DFT results

AlGa$_4$In$_3$As$_8$ (Pm) | TASK | electron effective mass m* 0.07 m0
SrGe$_2$Se$_3$ (Immm) | revTPSS | heat of formation -0.82 eV/atom
PbCs$_2$F$_6$ (Fm$\bar{3}$m) | SevenNet-l3i5 (machine-learned potential) | G$_{VRH}$ 4.75 GPa | isotropic Young's modulus in the Voigt–Reuss–Hill (VRH) scheme 12.73 GPa | single-crystal elastic constant C11 19.17 GPa | single-crystal elastic constant C12 10.40 GPa | single-crystal elastic constant C44 5.01 GPa | Voigt-Reuss-Hill Poisson ratio ν$_{VRH}$ 0.341
WLi$_4$Cs$_2$O$_6$ (P$\bar{3}$m1) | PBEsol | electron effective mass m* 1.08 m0
Ca$_2$Sr$_2$Sb$_2$S (I4/mmm), strained +2.25% in shear between [001] and [110] | MS-PBEl | calculated band gap 1.13 eV
tungsten digermanide (Fddd), using the TiGe$_2$ cell parameters | optB88-vdW | density of electronic states g(E) within roughly 0.2 eV on either side of the Fermi level 0.430 states/eV per atom
Ir$_4$FeCa$_2$Ge$_3$ (P$\bar{4}$m2) | PBEsol+SOC | net spin moment 0.31 μB per atom
HfY$_2$MgO$_6$ (R3) | SevenNet-l3i5 (machine-learned potential) | bulk modulus B 128 GPa